Calculations on the monoclinic Sc2TiSiO7(010) surface [Cm] (13.0 Å thick) with WC yield a VBM depth below vacuum of 6.3 eV.
With HSE06@PBE, we obtain for a sheet of β-InSe [P63/mmc] (2 layers) a VBM depth below vacuum of 6.0 eV.
Calculations on a sheet of GeBr2 with DFT (PBE) yield a VBM depth below vacuum of 6.3 eV.
With DFT (PBE), we obtain for the rhombohedral ZnGePAs(11-20) surface [R3m] (8.0 Å thick) a VBM depth below vacuum of 4.9 eV.
With HSE06 hybrid DFT, we obtain for the rhombohedral ordered AlAs0.5Sb0.5(11-20) surface [R3m] (18.7 Å thick) a VBM depth below vacuum of 5.3 eV.
Calculations on the orthorhombic SrTaNO2(010) surface [Pmc2_1] (11.5 Å thick) with DFT (PBE) yield a VBM depth below vacuum of 5.5 eV.
Calculations on the tetragonal GeSc2S4(100) surface [I-4m2] (7.8 Å thick) with DFT-LDA yield a VBM depth below vacuum of 4.8 eV.
With PBE+D3(BJ), we obtain for a sheet of Ga3SeS2 [C2/m] (1 layer) a VBM depth below vacuum of 6.0 eV.